Calculated properties

Calculations on InAl$_{6}$Sb$_{7}$ [R3m] with r2SCAN yield an elastic constant C13 of 27.63 GPa, an elastic constant C33 of 106.9 GPa, an elastic constant C44 of 27.20 GPa, a Poisson's ratio (Hill average) of 0.260, a Vickers hardness (empirical estimate) of 4.647 GPa and a longitudinal speed of sound in a polycrystal of 4.627 km/s.
Calculations on ZnGa$_{2}$SnN$_{4}$ [I-42m] with PBEsol yield an elastic constant C13 of 135.9 GPa, an elastic constant C33 of 241.3 GPa, an elastic constant C44 of 121.5 GPa, a Poisson's ratio (Hill average) of 0.286, a longitudinal speed of sound in a polycrystal of 6.607 km/s and a transverse speed of sound in a polycrystal of 3.615 km/s.
With HSE06, we obtain for La$_{2}$AuCu [P4/mmm] an elastic constant C13 of 42.11 GPa, an elastic constant C33 of 84.44 GPa, an elastic constant C44 of 22.67 GPa, a Poisson's ratio (Hill average) of 0.320, a longitudinal speed of sound in a polycrystal of 3.245 km/s and a transverse speed of sound in a polycrystal of 1.669 km/s.
With PBEsol, we obtain for InGa$_{2}$P$_{2}$As [I-4m2] an elastic constant C13 of 54.52 GPa, an elastic constant C33 of 112.9 GPa, an elastic constant C44 of 53.22 GPa, a Poisson's ratio (Hill average) of 0.262, a Vickers hardness (empirical estimate) of 6.259 GPa and a longitudinal speed of sound in a polycrystal of 5.183 km/s.
With HSE06, we obtain for B$_{3}$P$_{2}$N [P3m1] an elastic constant C13 of 62.67 GPa, an elastic constant C33 of 554.6 GPa, an elastic constant C44 of 166.1 GPa, a Poisson's ratio (Hill average) of 0.204, a Vickers hardness (empirical estimate) of 23.02 GPa and a longitudinal speed of sound in a polycrystal of 11.48 km/s.
Calculations on TiIr2Ga [I4/mmm] with PBEsol yield an elastic constant C13 of 195.4 GPa, an elastic constant C33 of 372.4 GPa, an elastic constant C44 of 118.8 GPa, a Poisson's ratio (Hill average) of 0.307, a longitudinal speed of sound in a polycrystal of 5.246 km/s and a transverse speed of sound in a polycrystal of 2.770 km/s.
Calculations on FePt$_{4}$ [I4/m] with HSE06 yield an elastic constant C13 of 203.8 GPa, an elastic constant C33 of 273.9 GPa, an elastic constant C44 of 86.26 GPa, a largest spin moment on one atom of 3.745 μB, a Poisson's ratio (Hill average) of 0.377 and a longitudinal speed of sound in a polycrystal of 4.159 km/s.
Calculations on TlAlPAs [R3m] with r2SCAN yield an elastic constant C13 of 33.41 GPa, an elastic constant C33 of 127.2 GPa, an elastic constant C44 of 30.03 GPa, a Poisson's ratio (Hill average) of 0.272, a longitudinal speed of sound in a polycrystal of 4.462 km/s and a transverse speed of sound in a polycrystal of 2.495 km/s.
With PBEsol, we obtain for NbCu$_{2}$ [P6/mmm] an elastic constant C13 of 99.25 GPa, an elastic constant C33 of 365.3 GPa, an elastic constant C44 of 63.74 GPa, a Drude plasma energy (mean over directions) of 4.836 eV, a Drude plasma energy (in the basal plane) of 2.686 eV and a Drude plasma energy (along c) of 7.466 eV.
With PBEsol, we obtain for MgAg$_{2}$SiTe$_{4}$ [I-42m] an elastic constant C13 of 40.14 GPa, an elastic constant C33 of 55.86 GPa, an elastic constant C44 of 19.28 GPa, a Poisson's ratio (Hill average) of 0.364, a longitudinal speed of sound in a polycrystal of 3.495 km/s and a transverse speed of sound in a polycrystal of 1.617 km/s.
Calculations on Mg$_{3}$CdZn$_{2}$Se$_{6}$ [P3m1] with PBEsol yield an elastic constant C13 of 36.45 GPa, an elastic constant C33 of 90.33 GPa, an elastic constant C44 of 14.58 GPa, a Poisson's ratio (Hill average) of 0.351, a longitudinal speed of sound in a polycrystal of 4.178 km/s and a transverse speed of sound in a polycrystal of 2.004 km/s.
Calculations on In2SrF4 [I4/mmm] with rVV10 yield an elastic constant C13 of 17.03 GPa, an elastic constant C33 of 33.45 GPa, an elastic constant C44 of 18.88 GPa and a Poisson's ratio (Hill average) of 0.249.
With LDA, we obtain for SiBiS$_{3}$ [P-31m] an elastic constant C13 of 12.69 GPa, an elastic constant C33 of 34.86 GPa, an elastic constant C44 of 8.53 GPa and a Poisson's ratio (Hill average) of 0.302.
Calculations on W2Al [P-3m1] with HSE06 yield an elastic constant C13 of 118.4 GPa, an elastic constant C33 of 494.5 GPa, an elastic constant C44 of 93.06 GPa, a Poisson's ratio (Hill average) of 0.304, a longitudinal speed of sound in a polycrystal of 5.313 km/s and a transverse speed of sound in a polycrystal of 2.822 km/s.
With PBEsol, we obtain for CaZrSb$_{2}$ [R3m] an elastic constant C13 of 51.29 GPa, an elastic constant C33 of 92.71 GPa, an elastic constant C44 of 40.55 GPa, a Poisson's ratio (Hill average) of 0.310, a longitudinal speed of sound in a polycrystal of 4.057 km/s and a transverse speed of sound in a polycrystal of 2.127 km/s.
Calculations on NbAu [P4/mmm] with PBEsol yield an elastic constant C13 of 184.7 GPa, an elastic constant C33 of 278.2 GPa, an elastic constant C44 of 128.5 GPa, a Poisson's ratio (Hill average) of 0.338, a longitudinal speed of sound in a polycrystal of 4.573 km/s and a transverse speed of sound in a polycrystal of 2.265 km/s.